Calculated properties

β-Si3N4(0001) with 6.0 NH2 and 6.0 NH per nm², band of the antisymmetric N-C stretch of CH3 bonded to N (one mode per cell) at the reacting site after the step N-H* + Mo(NtBu)2(NMe2)2 → N-Mo(NtBu)2(NMe2)* + HNMe2, 1.5 nm² cell; PBEsol (remark: not checked against measurements; the product may have lower forms); IR intensity per cell with the field normal to the surface 0.0 km/mol
low-cristobalite SiO₂ (101) facet terminated by single silanols at 4.9/nm², C atom (in C9H24N3O3Zr; bonded to 3 H and N; one of 3 alike) of the adsorbed product of the step O-Zr(NEtMe)3* + O3 → O-Zr(NEtMe)2(NMeCHMe-OOOH)* (earlier: Zr(NEtMe)4 binds at O-H and loses NEtMe as HNEtMe), coverage 0.61 per nm²; HSE06 ΔSCF on r2SCAN+rVV10 geometries (remark: not checked against measurements; the product may have lower forms); shift in C 1s binding energy from C bonded to 3 H and N in gas-phase Zr(NEtMe)4 (mean over 4 atoms) -0.09 eV
water-induced Ga–N bond scission in aqueous Ga(OH)F(H₂O)-NHGa(OH)₂(H₂O) (a molecular model of GaN), 3 further explicit waters, in pure water, hydrolysis; ωB97M-V/SMD//B3LYP-D4 (remark: this method missed its lab check; the metal has fewer neighbors than in many solids, so may react far more easily than its film; the metal may hold too few waters; ωB97M-V's barriers on metals are below measured ones; forms with a further bridge, which can be much lower, were left out); Gibbs free energy barrier at 25 °C (largest rise from the reactants or any preceding minimum) 53.5 kJ/mol; log10(k_Eyring/s⁻¹) per bond at 25 °C in pure water 3.4
sphalerite (zinc sulfide), niobium atom occupying a zinc lattice site; HSE06 (remark: less sure for a partly filled d or f shell; a charge may not be stable; the host's gap may be too narrow); triple donor level (3+/2+) above Ev 0.22 eV; triple donor level (3+/2+) below Ec 3.16 eV